r2SCAN+rVV10 predicts that cubic LiCdGa3As4 (space group P-43m) has a formation energy of -0.4 eV per atom. r2SCAN+U gives Ca9FeO10 (space group C2/m) a formation energy of -3.1 eV per atom. DFT-r2SCAN gives cubic K2IrTaO6 (space group Fm-3m) a formation energy of -2.0 eV per atom. DFT-HSE06 predicts that monoclinic Tl2BiSc5Te10 (space group C2/m) has a formation energy of -1.1 eV per atom. DFT-r2SCAN predicts that hexagonal Ti7Al (space group P-6m2) has a formation energy of -0.1 eV per atom. r2SCAN+U gives monoclinic MnWO4 (space group P2/c) a formation energy of -2.3 eV per atom. Experiment gives it a formation enthalpy of -1305 kJ/mol (monoclinic, 298 K). r2SCAN+rVV10 predicts that Sn5S6 (space group C2/m) has a formation energy of -0.4 eV per atom. r2SCAN+U predicts that rhombohedral PbY4Ni3O14 (space group R-3m) has a formation energy of -2.3 eV per atom. DFT-r2SCAN predicts that V4P3S (space group Pmm2) has a formation energy of -1.0 eV per atom. DFT-r2SCAN gives rhombohedral ReBr3 (space group R-3m) a formation energy of -0.5 eV per atom. As measured, ReBr3 (phase not stated) has a formation enthalpy of -167 kJ/mol, or -0.4327 eV/atom (298 K). DFT-r2SCAN predicts that GdAu3O6 (space group P63/mmc) has a formation energy of -1.0 eV per atom. r2SCAN+rVV10 predicts that orthorhombic Cs2Tl2PtSn2Te9 (space group Fmmm) has a formation energy of -0.5 eV per atom. DFT-r2SCAN predicts that Gd2W3O12 (space group Ia-3d) has a formation energy of -2.8 eV per atom. When Gd2W3O12 (C2/c) is measured, the formation enthalpy is -4607 kJ/mol, or -2.809 eV/atom (298 K). DFT-PBEsol predicts that rhombohedral CaTi3N4 (space group R-3m) has a formation energy of -1.7 eV per atom. r2SCAN+rVV10 gives monoclinic Sr2HfTaO6 (space group P21/c) a formation energy of -3.4 eV per atom. DFT-HSE06 gives RbZn2InO4 (space group R-3m) a formation energy of -1.5 eV per atom. DFT-r2SCAN predicts that CaIrSi3 (space group I4mm) has a formation energy of -0.7 eV per atom. DFT-r2SCAN predicts that CdI2-type CoO2 has a formation energy of -1.0 eV per atom. rev-vdW-DF2 predicts that trigonal In4Te2Se3 (space group P-3m1) has a formation energy of -0.4 eV per atom. DFT-r2SCAN predicts that BiSnTe (space group P-3m1) has a formation energy of -0.1 eV per atom. DFT-r2SCAN predicts that cubic Hf2MoRe (space group Fm-3m) has a formation energy of -0.1 eV per atom. DFT-HSE06 predicts that tetragonal HgZnSi2P4 (space group I-4) has a formation energy of -0.3 eV per atom. optB86b-vdW gives hexagonal BiInS2 (space group P63/mmc) a formation energy of -0.4 eV per atom. DFT-r2SCAN predicts that cubic Sc2Ti2O7 (space group Fd-3m) has a formation energy of -3.5 eV per atom.